Calculations on LiYSe2 (R-3m) with r2SCAN+rVV10 yield a calculated band gap of 1.89 eV.

Calculations on Th3Pt3Sb4 (I-43d) with r2SCAN+rVV10 yield a density of 12.13 g/cm³ and a cohesive energy of 6.13 eV/atom.

With r2SCAN+rVV10, we obtain for Eu3HSCl5 (Cm) a largest atomic moment of 6.88 μB, a magnetisation of 0.97 T and a lead of parallel spins over the best other order of 2 meV per magnetic atom.

Calculations on KNa3Mg4F12 (Im-3) with r2SCAN meta-GGA yield a calculated least direct gap of 8.02 eV.

With r2SCAN+D4, we obtain for P4S14 (P-1) a volume of 25.2 Å³ per atom.

Calculations on K2PbO3 (C2/m) with r2SCAN meta-GGA yield a density of 5.66 g/cm³, an energy above competing phases of -69 meV/atom and a cohesive energy of 3.57 eV/atom.

Calculations on LaAuGe (P213) with r2SCAN meta-GGA yield a formation energy of -0.83 eV per atom.

With DFT (PBE), we obtain for Ti3Ta4Ru7 (R-3m) a density of 12.12 g/cm³, an energy above competing phases of 7 meV/atom, a cohesive energy of 7.33 eV/atom and a states at Fermi level of 1.06 per eV per atom.